DFT results

C substituting for O (CO) in AuAsO4 [C2/c, #15] (8f position, fractional coordinates 0.02, 0.23, 0.07, with the compound's decomposition products as reservoirs) was studied in r²SCAN with HSE06 band edges (remark: further charges may be stable), where its defect formation energy at mid-gap equals 5.50 eV. the V2NiTe2O10 (001) surface [P-1, #2] (top layer O, then O and V) was studied in r²SCAN+U, where its surface energy per unit area equals 0.55 J/m². Within r²SCAN, a Ta–N defect pair (TaHf–NO) in baddeleyite-type HfO2 is found to have an Eb ((N_O–Ta_Hf)³⁺ formed from N_O²⁺ + Ta_Hf⁺, positive if bound) of -0.31 eV, an Eb ((N_O–Ta_Hf)⁰ formed from N_O⁻ + Ta_Hf⁺, positive if bound) of 0.59 eV, an Eb ((N_O–Ta_Hf)⁻ formed from N_O⁻ + Ta_Hf⁰, positive if bound) of 0.16 eV and an Eb ((N_O–Ta_Hf)²⁻ formed from N_O⁻ + Ta_Hf⁻, positive if bound) of -0.13 eV. the IrTe2 (010) surface [C2/m, #12] (top layer IrTe2, then IrTe2) was studied in r²SCAN, where its tensile surface stress τ averaged over in-plane directions equals 0.2 N/m. the Nb2AgPS10 (100) surface [C2/c, #15] (top layer S, then 2 S) was studied in r²SCAN+rVV10, where its outward relaxation of surface S atoms relative to the slab center equals 0.02 Å. Within HSE06, the (10-14) surface of MnSnF6 [R-3] (ending in F over F, from the bulk band edges) is found to have a valence band maximum below the vacuum level of 8.89 eV. Within r²SCAN, the OsPr2NaO6 (11-3) surface [P21/c, #14] (top layer O, then 2 O) (remark: 4f levels left out) is found to have an energy of occupied surface states above the valence band maximum of 0.58 eV, a surface LUMO depth below the bulk conduction band minimum of 0.16 eV and a tensile surface stress τ averaged over in-plane directions of 0.3 N/m. O substituting for Te (OTe) in BaTe [P63/mmc, #194] was studied in r²SCAN+rVV10 with HSE06 band edges, where its (2+/0) defect level above the top of the valence band equals 0.17 eV and its (2+/0) defect level below the bottom of the conduction band equals 1.83 eV. Within r²SCAN with HSE06 band edges, Fe substituting for Ga (FeGa) in GaInZnO4 [R3m, #160] is found to have a (+/0) defect level above the top of the valence band of 1.36 eV and a donor ionization energy (+/0) of 1.64 eV. Within r²SCAN, the μ-Co7Mo6 (10-11) surface (top layer Mo, then Co) is found to have an on-site magnetic moment μ of the outermost Co atoms of 1.98 Bohr magnetons. Al_i migration in ordered In0.5Al0.5As [R3m, #160] (ion charge: 3, path: the easiest) was studied in r²SCAN+rVV10 on a learned potential's paths, where its activation energy for migration equals 1.28 eV. Within r²SCAN, a randomly mixed alloy of Sc3InN0.5C0.5 [Pm-3m, #221] is found to have an average Sc–N nearest-neighbor distance of 2.24 Å and an average Sc–C nearest-neighbor distance of 2.25 Å. Within HSE06, C on As's site next to Si on Ga's site in zinc-blende GaAs [F-43m] is found to have an Eb ((C_As–Si_Ga)⁰ formed from C_As⁻ + Si_Ga⁺, positive if bound) of 0.46 eV. antiperovskite Pt3SrP was studied in r²SCAN, where its volume equals 18.4 Å^3/atom. Within r²SCAN with HSE06 band edges, S on Sn's site in Mg2SnS4 [Pnma] (in the growth that favours it most) is found to have a defect formation energy at mid-gap of 2.23 eV. C substituting for O (CO) in CuAsO4 [C2/m, #12] (crystallographic site 4i, (x, y, z) = (0.44, 0, 0.14)) was studied in r²SCAN+rVV10 with HSE06 band edges (remark: further charges may be stable), where its number of unpaired electrons (q = +2) equals 2, its number of unpaired electrons (q = +1) equals 1 and its number of unpaired electrons (q = 0) equals 0.00.